Q: What does GW (G0W0 from HSE06) give for Ag2PbGeCl6 (R3)?
A: The calculated E_gap is 5.35 eV.

Task: estimate the rMS-RPBEl result for AlCa2N4 (#139).
Answer: calculated E_gap 0.00 eV

Task: estimate the LDA result for famatinite-type Cu3AsSe4 (strained +1.5% in shear between [110] and [001]).
Answer: calculated E_gap 0.00 eV
In the lab, unstrained Cu3AsSe4 (I-42m) shows a band gap of 0.88 eV (298 K).

Task: estimate the r2SCAN result for HfTiMoNi (P4mm) (on the lattice of HfTiMoPd).
Answer: calculated E_gap 0.00 eV

Task: estimate the PBEsol result for Zr4N2TeSe (#187).
Answer: calculated E_gap 0.00 eV

Task: estimate the HSEsol result for ReWTa4 (#123).
Answer: calculated E_gap 0.00 eV

Q: What does RS-DDH give for Sn2O3 (P21/c) (-0.75% biaxial strain in the (001) plane)?
A: The calculated E_gap is 2.29 eV.

Task: estimate the HSE12s result for MoHfC2 (#160).
Answer: calculated E_gap 0.00 eV